Task: estimate the DFT-r2SCAN result for a dilute Ag impurity in theta-CuAl2 (remark: it replaces Cu).
Answer: dissolution energy at saturation 0.60 eV, volume difference relative to the pure host 9.0 Å³ per solute atom and strongest impurity–vacancy binding energy (vacancy on a neighbouring site) 0.23 eV

Q: What does DFT-r2SCAN give for a dilute Ge impurity in Cr2AlC MAX phase (remark: it replaces Al)?
A: The dissolution energy at saturation is 0.08 eV and the volume difference relative to the pure host is -0.6 Å³ per solute atom.

Q: What does DFT-r2SCAN give for a dilute Se solute in BaNi2Si (space group Pmmn) (remark: it replaces Si)?
A: The dissolution energy at saturation is 3.01 eV and the volume difference relative to the pure host is 2.5 Å³ per solute atom.

Task: estimate the DFT-r2SCAN result for a dilute Zn impurity in Ta3Ni20B6 (space group Fm-3m) (remark: it replaces Ta).
Answer: dissolution energy at saturation 0.07 eV and volume difference relative to the pure host -3.5 Å³ per solute atom

Task: estimate the DFT-r2SCAN result for a dilute Ag impurity in ThCr2Si2-type SrCo2Si2 (remark: it replaces Co).
Answer: dissolution energy at saturation 1.69 eV and volume difference relative to the pure host 8.9 Å³ per solute atom

Task: estimate the DFT-r2SCAN result for a dilute Co impurity in Zr3AlC2 MAX phase (remark: it replaces Al).
Answer: dissolution energy at saturation 1.66 eV, volume difference relative to the pure host -2.6 Å³ per solute atom and magnetic moment of the solute atom 1.7 μB

Task: estimate the DFT-r2SCAN result for a dilute Au impurity in ThPtGa (space group P-62m) (remark: it replaces Ga).
Answer: dissolution energy at saturation -0.06 eV and volume difference relative to the pure host 1.8 Å³ per solute atom

Q: What does DFT-r2SCAN give for a dilute Mn solute in Cu9Ga4 (space group P-43m) (remark: it replaces Cu)?
A: The dissolution energy at saturation is 0.33 eV, the volume difference relative to the pure host is 3.9 Å³ per solute atom and the magnetic moment of the solute atom is 3.8 μB.

Q: What does DFT-r2SCAN give for a dilute Cu impurity in TaPd (space group P4/nmm) (remark: it replaces Pd)?
A: The dissolution energy at saturation is 0.25 eV and the volume difference relative to the pure host is -2.6 Å³ per solute atom.

Q: What does DFT-r2SCAN give for a dilute O solute on B's site in AlB2-type HfB2 (space group P6/mmm)?
A: The dissolution energy at saturation is 6.04 eV and the volume difference relative to the pure host is 5.6 Å³ per solute atom.

Task: estimate the DFT-r2SCAN result for a dilute Sn impurity in hexagonal MoP (remark: it replaces P).
Answer: dissolution energy at saturation 1.84 eV and volume difference relative to the pure host 10.2 Å³ per solute atom

Task: estimate the DFT-r2SCAN result for a dilute Se impurity in Ca3Rh8B6 (space group Fmmm) (remark: it replaces B).
Answer: dissolution energy at saturation 3.44 eV and volume difference relative to the pure host 11.2 Å³ per solute atom

Task: estimate the DFT-r2SCAN result for a dilute Ru solute in Ti4GeSi7 (space group P-1) (remark: it replaces Si).
Answer: dissolution energy at saturation 1.55 eV and volume difference relative to the pure host 2.1 Å³ per solute atom

Q: What does DFT-r2SCAN give for a dilute Mn impurity in L12 TiAl3 (space group Pm-3m) (remark: it replaces Al)?
A: The dissolution energy at saturation is -0.26 eV, the volume difference relative to the pure host is -2.7 Å³ per solute atom and the magnetic moment of the solute atom is 3.0 μB.

Task: estimate the r2SCAN+rVV10 result for a dilute Si impurity in 1T-HfTe2 (remark: it replaces Hf).
Answer: dissolution energy at saturation 0.85 eV and volume difference relative to the pure host -1.6 Å³ per solute atom

Q: What does DFT-r2SCAN give for a dilute Fe impurity in η-AuSn4 (space group Ccce) (remark: it replaces Au)?
A: The dissolution energy at saturation is 0.50 eV, the volume difference relative to the pure host is -10.7 Å³ per solute atom and the magnetic moment of the solute atom is 2.4 μB.

Task: estimate the DFT-r2SCAN result for a dilute Co impurity in Ti6C2O (space group P42/mnm) (remark: it replaces C).
Answer: dissolution energy at saturation 2.53 eV and volume difference relative to the pure host 10.3 Å³ per solute atom

Task: estimate the DFT-r2SCAN result for a dilute Zr solute in orthorhombic PtSi (space group Pnma) (remark: it replaces Pt).
Answer: dissolution energy at saturation 1.83 eV and volume difference relative to the pure host 7.0 Å³ per solute atom

Task: estimate the DFT-r2SCAN result for a dilute Cu impurity in Ca2RuO4 (space group P21/c) (remark: it replaces Ru).
Answer: dissolution energy at saturation 0.50 eV, volume difference relative to the pure host 0.8 Å³ per solute atom and magnetic moment of the solute atom -0.5 μB

Q: What does DFT-r2SCAN give for a dilute Si impurity in Sc3GaN (space group Pm-3m) (remark: it replaces Ga)?
A: The dissolution energy at saturation is 0.33 eV and the volume difference relative to the pure host is -2.5 Å³ per solute atom.

Q: What does DFT-r2SCAN give for dilute B on the Ge site in BaRu2Ge2 (space group Fddd)?
A: The dissolution energy at saturation is 0.73 eV and the volume difference relative to the pure host is -13.6 Å³ per solute atom.

Task: estimate the r2SCAN+rVV10 result for a dilute Sc solute in TlEuS2 (space group R-3m) (remark: it replaces Eu).
Answer: dissolution energy at saturation 0.04 eV and volume difference relative to the pure host -14.0 Å³ per solute atom

Q: What does DFT-r2SCAN give for a dilute Ba impurity in MnP-type NiSi (remark: it replaces Si)?
A: The dissolution energy at saturation is 5.49 eV and the volume difference relative to the pure host is 22.5 Å³ per solute atom.

Q: What does DFT-r2SCAN give for a dilute Si impurity in Cr3Si-type Nb3Al (remark: it replaces Al)?
A: The dissolution energy at saturation is 0.19 eV and the volume difference relative to the pure host is -3.1 Å³ per solute atom.

Task: estimate the DFT-r2SCAN result for a dilute Si impurity in ZrFe4P2 (space group P42/mnm) (remark: it replaces P).
Answer: dissolution energy at saturation 0.48 eV and volume difference relative to the pure host 2.2 Å³ per solute atom

Q: What does r2SCAN+rVV10 give for a dilute Hf impurity in BaAs3 (space group C2/m) (remark: it replaces Ba)?
A: The dissolution energy at saturation is 2.97 eV and the volume difference relative to the pure host is -15.2 Å³ per solute atom.

Q: What does DFT-r2SCAN give for a dilute Ga impurity in NbO (space group Pm-3m) (remark: it replaces Nb)?
A: The dissolution energy at saturation is 2.15 eV and the volume difference relative to the pure host is 1.3 Å³ per solute atom.

Task: estimate the DFT-r2SCAN result for a dilute Ga impurity in C40 TaSi2 (space group P6222) (remark: it replaces Si).
Answer: dissolution energy at saturation 0.08 eV and volume difference relative to the pure host 2.7 Å³ per solute atom

Task: estimate the DFT-r2SCAN result for a dilute Sb impurity in C49 TiSi2 (remark: it replaces Si).
Answer: dissolution energy at saturation 1.58 eV and volume difference relative to the pure host 11.3 Å³ per solute atom

Q: What does DFT-r2SCAN give for a dilute Cu solute in L12 CrPt3 (space group Pm-3m) (remark: it replaces Cr)?
A: The dissolution energy at saturation is 0.05 eV and the volume difference relative to the pure host is -1.9 Å³ per solute atom.

Task: estimate the DFT-r2SCAN result for a dilute Bi impurity in SrCo2Al9 (space group P6/mmm) (remark: it replaces Al).
Answer: dissolution energy at saturation 1.48 eV and volume difference relative to the pure host 10.1 Å³ per solute atom

Q: What does DFT-r2SCAN give for a dilute Cu impurity in Sr11Ga4Sn3 (space group Fm-3m) (remark: it replaces Sr)?
A: The dissolution energy at saturation is 0.20 eV and the volume difference relative to the pure host is -35.1 Å³ per solute atom.